N(CH₃)₂* + CH₃OH* → HN(CH₃)₂* + CH₃O* on W(110) by r²SCAN+rVV10//rev-vdW-DF2 (remark: not checked against measurements) -> reaction energy at infinite separation of the adsorbed species -0.80 eV
the reaction OH* → H* + O* on Ir(111) precovered with 5.8 O per nm², 1.03 nm² cell by optB88-vdW//rev-vdW-DF2 (remark: not checked against measurements) -> reaction energy at infinite separation of the adsorbed species 0.23 eV
amorphous Ta2O5 with 4.7 OH per nm², reaction O-H* + Ru(PhEt)(Et-chd) → O-Ru(Et-chd)(PhEt·H)* (Ru(PhEt)(Et-chd) = (1-ethyl-1,4-cyclohexadiene)(ethylbenzene)ruthenium), 1.27 nm² cell by rev-vdW-DF2//r²SCAN+rVV10 (remark: not checked against measurements; one patch of a glass that a learned potential made; the path runs on past a lower product; the slab has a lower form) -> ΔE_rxn (separated reactants → adsorbed products) -0.66 eV
the reaction Mo(NH2)Cl4* → Mo(NH2)Cl3* + Cl* on Mo/N-terminated β-Mo2N(001) by optB88-vdW//rev-vdW-DF2 (remark: this method puts whole depositions too far uphill) -> reaction energy at infinite separation of the adsorbed species -0.70 eV